{"compound": "MgY2Ni", "space_group": "P4/mmm", "method": "LDA", "density of states within about 0.4 eV of the Fermi level [states/eV per atom]": 0.785}
{"compound": "YIr2", "space_group": "P63/mmc", "system": "Ta_Y defect, 25% Ta", "method": "HSE12", "density of states within about 0.4 eV of the Fermi level [states/eV per atom]": 0.353}
{"compound": "In3Se4", "space_group": "P-43m", "system": "P substituting for Se, 1 in 16", "method": "r²SCAN", "density of states within about 0.4 eV of the Fermi level [states/eV per atom]": 0.281}
{"compound": "Ca2Cu3O5", "space_group": "Cmmm", "method": "MS-PBEl", "density of states within about 0.4 eV of the Fermi level [states/eV per atom]": 0.252}